The reaction Cl* + H* → HCl(g) (recombinative desorption) at the two atoms of one dimer (Si-Cl and Si-H) on otherwise H-covered Si(001)-(2×1) with an in-plane strain of −3.0% (2.22 nm² supercell) was studied in transition-state theory on ωB97M-V//r²SCAN+rVV10 with a CCSD(T) cluster correction (remark: r2SCAN+rVV10 missed its lab check on barriers; the products lie above the transition state; the saddle may be that of another motion), where its log10 of the rate constant of crossing the barrier in s⁻¹ (400 °C) equals -6.2, its log10 of the rate constant of crossing the barrier in s⁻¹ (600 °C) equals -1.4, its log10 of the rate constant of crossing the barrier in s⁻¹ (800 °C) equals 1.7 and its log10 of the rate constant of crossing the barrier in s⁻¹ (1000 °C) equals 3.7.